r2SCAN run on low-density a-InGaZnO4 model with ρ = 5.53 g·cm⁻³, O atom (neighbours Ga at 1.85 Å (which has 3 O), Zn at 2.04 Å (5 O), Zn at 2.06 Å (4 O), Zn at 2.09 Å (4 O); 2.77 Å from the defect) at an O vacancy (charge +1; the missing O was bonded to 2 In and 1 Ga; nearest metals Ga at 1.9 Å, In at 1.9 Å, In at 2.5 Å, Zn at 3.2 Å and In at 3.5 Å) (remark: a learned potential made the glass; this form is never the stable one in HSE06) finished: atomic s spin population ρ_s in the PAW sphere = 0.006 electrons, p component of the local spin magnetization in the PAW sphere = 0.067 electrons